Calculated properties

MgZnSn2As4 [I-4, no. 82]; a learned potential, quasi-harmonic to first order, on a structure that the potential relaxed and DFT didn't; axial thermal expansivity (1/c)(dc/dT) at 300 K from an ML potential: 3.8 ×10⁻⁶ K⁻¹